| Formula | Space group | System | Functional | Remark | Result |
|---|---|---|---|---|---|
| magnesium zinc oxide Mg3Zn2O5 | #12 | +0.8% biaxial strain in the (001) plane | PBE | - | strain-induced change in total energy 0.976 meV per atom; mean biaxial stress (tension positive) 2.190 GPa |
| tantalum iridium telluride TaIrTe4 | #31 | +2% biaxial strain in the (001) plane, other dimensions held | r²SCAN+D3(BJ) | - | strain-induced change in total energy 7.709 meV per atom; mean biaxial stress (tension positive) 2.075 GPa |
| cesium strontium vanadium oxide Cs2SrV4O12 | #123 | -1.5% uniaxial strain along [001] | MACE-MPA-0+D3(BJ) (machine-learned potential) | - | strain-induced change in total energy 0.906 meV per atom; uniaxial stress (tension positive) -1.018 GPa |
| hafnium niobium molybdenum nitride HfNb2Mo3N6 | #156 | +3% uniaxial strain along [1-100] | PET-MAD-S 1.6 (machine-learned potential) | - | strain-induced change in total energy 9.973 meV per atom; uniaxial stress (tension positive) 9.804 GPa |
| magnesium zinc oxide MgZn6O7 | #8 | +0.5% biaxial strain in the (001) plane | rigid-ion Morse (force field) | - | strain-induced change in total energy 0.219 meV per atom; mean biaxial stress (tension positive) 0.589 GPa |
| GeSiN2O | Cm | -1.5% biaxial strain in the (001) plane, other dimensions held | MACE-MPA-0 (machine-learned potential) | - | strain-induced change in total energy 5.579 meV per atom; mean biaxial stress (tension positive) -4.533 GPa |
| AgInCl4 | C2/m | +1.5% biaxial strain in the (100) plane, other dimensions held | LDA | - | strain-induced change in total energy 2.471 meV per atom; mean biaxial stress (tension positive) 1.090 GPa |
| AuAg9In2 intermetallic | #65 | +1.6% uniaxial strain along [100] | optB88-vdW | doubtful | strain-induced change in total energy 1.474 meV per atom |
| Al3AsSb2 | #115 | +0.75% uniaxial strain along [001] | PET-OMat-S (machine-learned potential) | - | strain-induced change in total energy 0.272 meV per atom; uniaxial stress (tension positive) 0.427 GPa |
| indium sulfide InS | #12 | +3% biaxial strain in the (010) plane, other dimensions held | PBE+D3(BJ) | - | strain-induced change in total energy 13.43 meV per atom; mean biaxial stress (tension positive) 3.006 GPa |
| vanadium oxide V3O4 | #227 | +2.4% biaxial strain in the (001) plane | PBEsol | doubtful | strain-induced change in total energy 1.704 meV per atom |
| In2BiSbTe6 | - | two-dimensional structure, +2% uniaxial strain along a shortest lattice vector, other dimensions held | PBE | - | strain-induced change in total energy 1.475 meV per atom; in-plane uniaxial stress (+ tensile, − compressive) 0.725 N/m |
| iron nickel boride FeNiB2 | #11 | +0.8% uniaxial strain along [001] | PET-OMat-S (machine-learned potential) | - | strain-induced change in total energy 0.371 meV per atom; uniaxial stress (tension positive) 1.893 GPa |
| ZnCdSSe | #156 | -3.6% uniaxial strain along [0001], other dimensions held | LDA | doubtful | strain-induced change in total energy 12.34 meV per atom |
| samarium platinum silicide SmPtSi3 | #107 | -1.5% biaxial strain in the (001) plane, other dimensions held | SevenNet-l3i5 (machine-learned potential) | - | strain-induced change in total energy 6.005 meV per atom; mean biaxial stress (tension positive) -3.710 GPa |
| MgZn5Se6 | P3m1 | +1.6% biaxial strain in the (10-10) plane, other dimensions held | LDA | doubtful | strain-induced change in total energy 5.010 meV per atom |
| indium gallium aluminum antimonide InGa2AlSb4 | #160 | -1% uniaxial strain along [11-20] | LDA | - | strain-induced change in total energy 0.701 meV per atom; uniaxial stress (tension positive) -0.783 GPa |
| GaGeSiO6 | #3 | +1.5% biaxial strain in the (010) plane | MACE-MPA-0 (machine-learned potential) | - | strain-induced change in total energy 1.178 meV per atom; mean biaxial stress (tension positive) 0.745 GPa |
| SnSi4Ge11 | Pm | +2% biaxial strain in the (010) plane | r²SCAN | - | strain-induced change in total energy 9.274 meV per atom; mean biaxial stress (tension positive) 3.324 GPa |
| lanthanum chromium germanide LaCrGe3 | #194 | -1.5% biaxial strain in the (11-20) plane | PET-OMat-S (machine-learned potential) | - | strain-induced change in total energy 5.114 meV per atom; mean biaxial stress (tension positive) -2.929 GPa |
| zirconium titanium oxide ZrTiO4 | #31 | +6.75% shear strain between [100] and [010] | rigid-ion Morse (force field) | - | strain-induced change in total energy 6.390 meV per atom; shearing stress 1.583 GPa |
| Ge4SSe7 | C2 | +0.5% biaxial strain in the (010) plane | PBE+D3(BJ) | doubtful: it relaxed to a cell whose proportions differ from the given one's by over 8% | strain-induced change in total energy 0.241 meV per atom; mean biaxial stress (tension positive) 0.296 GPa |
| SrLuAl4Ge4 | P2/m | +0.8% biaxial strain in the (001) plane | PBE | doubtful | strain-induced change in total energy 1.056 meV per atom |
| Pb2HfTiO6 | Pmm2 | -0.5% biaxial strain in the (001) plane | PBE | - | strain-induced change in total energy 0.390 meV per atom; mean biaxial stress (tension positive) -0.767 GPa |